Simulation summary

r2SCAN+rVV10 run on PbSb₂Te₄ (R3̄m, #166), ultrathin sheet, layer number N = 1 finished: E_vac − E_VBM = 5.26 eV